formula	symmetry	system	theory	remark	result
Zr2AlAsTe2	P-4m2	-	rev-vdW-DF2	-	formation energy -0.92 eV/atom
(101)-oriented Cr$_2$BaAs$_2$ surface	#139	7.6 Å thick film	DFT-PBEsol	not the ground state	work function 4.09 eV
Ga$_3$ScO$_6$	#146	-	DFT-r2SCAN	-	volume per atom 10.1 A^3/atom
Ti$_3$HfC$_2$N$_2$	#25	-	DFT-PBEsol	-	D(E) averaged from about 0.4 eV below to about 0.4 eV above E$_F$ 0.267 states/eV per atom